{"compound": "V2MoS4Se2", "space_group": "P-6m2, no. 187", "system": "in the W2MoS4Se2 lattice", "method": "r²SCAN+rVV10", "maximum atom-resolved spin moment [μB]": 1.040}
{"compound": "Sn2H4O2SSe", "space_group": "Pc, no. 7", "method": "r²SCAN+rVV10", "computed band gap [eV]": 2.40}
{"compound": "Y2GeO5", "space_group": "C2/c, no. 15", "method": "r²SCAN", "remark": "doubtful", "orientationally averaged effective hole mass (harmonic average) [m0]": 2.214}
{"compound": "CsBiSSe", "space_group": "R3m", "system": "-0.8% biaxial strain in the (0001) plane", "method": "r²SCAN", "remark": "doubtful", "orientationally averaged effective hole mass (harmonic average) [m0]": 0.718}
{"compound": "Sr6SSe3Te2", "space_group": "C2/m, no. 12", "method": "SevenNet-l3i5 (machine-learned potential)", "mean atomic volume [A^3/atom]": 32.9}
{"compound": "FeCoPd4Ni5", "space_group": "Cm, no. 8", "system": "under biaxial strain of +3% in the (001) plane", "method": "r²SCAN", "mean atomic volume [A^3/atom]": 12.8}
{"compound": "BaSnCl4", "space_group": "P4/mmm", "method": "PET-MAD-S 1.6 (machine-learned potential)", "single-crystal elastic constant C44 [GPa]": 5.76, "polycrystalline Poisson's ratio ν (Hill average)": 0.367, "longitudinal wave velocity of the polycrystalline aggregate [km s⁻¹]": 3.804, "isotropic aggregate VS [km s⁻¹]": 1.744, "θD^el [K]": 188.3}
{"compound": "Ni5AuCu4Bi2", "space_group": "Cm, no. 8", "method": "r²SCAN", "near-Fermi-level density of states (DOS, window half-width ≈ 0.4 eV) [states/eV per atom]": 0.588}